Calculated properties

Crystal & Symmetry & Method & E_surf [J m-2] \\
\hline
(0 1 1) La3Mn4Sn4 surface & Immm, No. 71 & r2SCAN & 0.90 \\